Simulation summary

Zr₇Ni₃ intermetallic (space group P6₃mc, #186) by r²SCAN → EFG V_zz (Ni) 8.19 ×10²¹ V/m², asymmetry parameter of the electric field gradient at Ni 0.11, absolute value of eQV_zz/h at the nickel nucleus 32.1 MHz, position of the highest-frequency peak in the nickel NQR spectrum 16.1 MHz
rubidium sodium silver chloride RbNaAg₂Cl₄ (space group I222, #23) by r2SCAN+rVV10 → EFG V_zz (Rb) -0.34 ×10²¹ V/m², asymmetry parameter of the electric field gradient at Rb 0.66, absolute value of eQV_zz/h at the rubidium nucleus 1.10 MHz, position of the highest-frequency peak in the rubidium NQR spectrum 0.586 MHz, EFG V_zz (Na) 0.26 ×10²¹ V/m², asymmetry parameter of the electric field gradient at Na 0.86
yttrium cobalt silicide YCo₃Si₂ (space group Imma, #74) by r²SCAN → EFG V_zz (Y) 6.08 ×10²¹ V/m², asymmetry parameter of the electric field gradient at Y 0.29, EFG V_zz (Si) -3.22 ×10²¹ V/m², asymmetry parameter of the electric field gradient at Si 0.58
Sc₆GeSb₂Se₃ (space group C2/m, #12) by r²SCAN → EFG V_zz (Ge) -0.86 ×10²¹ V/m², asymmetry parameter of the electric field gradient at Ge 0.67, absolute value of eQV_zz/h at the germanium nucleus 4.09 MHz, position of the highest-frequency peak in the germanium NQR spectrum 0.657 MHz, EFG V_zz (Sb) -0.72 ×10²¹ V/m², asymmetry parameter of the electric field gradient at Sb 0.03
SnCs₂Ge₃O₉ (space group P6₃/m, #176) by r²SCAN → EFG V_zz (Cs) 12.3 ×10²¹ V/m², asymmetry parameter of the electric field gradient at Cs 0.00, absolute value of eQV_zz/h at the cesium nucleus 1.02 MHz, position of the highest-frequency peak in the cesium NQR spectrum 0.218 MHz, EFG V_zz (Sn) -2.48 ×10²¹ V/m², asymmetry parameter of the electric field gradient at Sn 0.00
Ti6Zn2CN (space group Fm-3m) by r²SCAN → EFG V_zz (N) 0.00 ×10²¹ V/m²
NdNiAl intermetallic (space group P-62m, #189) by r²SCAN → EFG V_zz (Al) -1.03 ×10²¹ V/m², asymmetry parameter of the electric field gradient at Al 0.55, absolute value of eQV_zz/h at the aluminum nucleus 3.65 MHz, position of the highest-frequency peak in the aluminum NQR spectrum 1.04 MHz
Y₂Cu₄AgGa₃ intermetallic (space group P-4m2, #115) by r²SCAN → EFG V_zz (Y) 3.04 ×10²¹ V/m², asymmetry parameter of the electric field gradient at Y 0.30, EFG V_zz (Ag) -1.91 ×10²¹ V/m², asymmetry parameter of the electric field gradient at Ag 0.00